First-principles data

transition-state theory on ωB97M-V//r2SCAN+rVV10 run on amorphous SiO2 with 4.1 OH/nm², reaction O-[C8H11O2Si]* + MoO2Cl2 → O-MoOCl2(O[C8H11O2Si])* at a full inhibitor layer of trimethoxy(phenyl)silane (bound by SiPh(OMe)3 + H* → SiC8H11O2* + CH4O; 2.1 per nm²), less one molecule per cell,, 1.45 nm² surface unit cell, gas-phase pressure of 10 Pa (remark: not checked against measurements; one patch of a glass that a learned potential made; the reference layer relaxed to a lower form; the slab has a lower form; with estimated vibrations) finished: log10 k_fwd (k_fwd in s⁻¹, adsorbed reactant) at 400 °C = -1.7